DFT results

crystal  space group  system  functional  remark  result  measured
SrLaNbO5  P21/c, #14  spin-unpolarized  r²SCAN  -  volume 15 Å³/atom  -
LiGdHfO4  Pnma  -  r2SCAN+rVV10  the magnetic order is undecided  largest atomic moment 6.84 μB; magnetisation 0.00 T; lead of parallel spins over the best other order 0.0 meV per magnetic atom  -
FeNiGe  P63/mmc  -  r²SCAN  -  formation energy -0.1 eV/atom  -
BaZnSbTe4  Cmce  -  r²SCAN  -  density 5.20 g/cm³; energy above competing phases 66 meV/atom; cohesive energy 2.92 eV/atom  -
Pt3RhO5  Pmm2  -  r²SCAN  -  largest atomic moment 0.64 μB; magnetisation 0.00 T; size of the spin polarisation at Fermi level 0.00 %; lead of parallel spins over the best other order -12 meV per magnetic atom  -
defect zinc blende Si3P4  -  -  r2SCAN+rVV10  -  volume 19 Å³/atom  -
Ca3CTe  Pm-3m, #221  -  r2SCAN+rVV10  -  density 3.47 g/cm³; cohesive energy 4.08 eV/atom; states at Fermi level 0.111 per eV per atom  -
ZrPS4Cl  P-1, #2  -  r2SCAN+rVV10  -  net magnetic moment 0.0 μB/atom  -
Sc6Rh8Ir8Ge7  Fm-3m  -  r²SCAN  -  shear modulus 70 GPa; Young's modulus 188 GPa  -
PtAu2ZrO5  Pmn21, #31  -  r2SCAN+rVV10  -  density 10.24 g/cm³; energy above competing phases 89 meV/atom; cohesive energy 5.21 eV/atom; states at Fermi level 0.12 per eV per atom  -
Sr3GaO2  C2/m, #12  -  PET-OMat, harmonic, on a structure that the potential relaxed and DFT didn't  -  lowest optical phonon at Γ (negative if imaginary) by a learned potential -4 cm⁻¹; highest phonon at Γ without the LO shift by a learned potential 427 cm⁻¹; lowest phonon among the waves that double the cell (negative if imaginary) by a learned potential -13 cm⁻¹; top of the phonon spectrum by a learned potential 436 cm⁻¹  -
CuHfO3  P-1, #2  -  r²SCAN  -  volume 11 Å³/atom  -
Cr2N  Pnnm, #58  -  r²SCAN  -  formation energy -0.4 eV/atom  Cr2N (P-31m): formation enthalpy -26.5 kcal/mol (298 K)
Pd5As3  Pbam, #55  -  r2SCAN+rVV10  -  net magnetic moment 0.0 μB/atom  -
Ba3SiSe5(100) slab  I4/mcm, #140  -  r²SCAN  -  ionization energy 4.3 eV  -
ilmenite-type ZnSnO3  -  -  r²SCAN  -  density 6.76 g/cm³; cohesive energy 4.37 eV/atom  -
Y2Sc2ZrP3  C2221, #20  -  r2SCAN+rVV10  -  largest atomic moment 0.31 μB; magnetisation 0.00 T; size of the spin polarisation at Fermi level 0.00 %; lead of parallel spins over the best other order -22 meV per magnetic atom  -
Mg2BeSi3N6  Pna21, #33  -  G0W0@r2SCAN, before the exciton  -  calculated band gap by G0W0, before the exciton 6.77 eV  -
Cs2LaF5  Pnma, #62  -  PBE0  -  calculated least direct gap 9.25 eV; density 4.66 g/cm³; energy above competing phases -16 meV/atom  -
Na6Cd2O2(O2)3  R3m  -  r2SCAN+rVV10  -  calculated band gap 0.3 eV  -
NaIn4GeSb3  P-43m  -  r2SCAN+rVV10  -  formation energy -0.2 eV/atom  -
AlCr2TiN4  P3m1, #156  -  r²SCAN  the magnetic order is undecided  largest atomic moment 2.50 μB; lead of parallel spins over the best other order -52 meV per magnetic atom  -
NiGe4  P-3m1, #164  -  r²SCAN  -  density 6.26 g/cm³; energy above competing phases 52 meV/atom; cohesive energy 4.09 eV/atom; states at Fermi level 0.21 per eV per atom  -
CuFeNbO6  Pmmm  -  r2SCAN+U  -  formation energy -1.6 eV/atom  -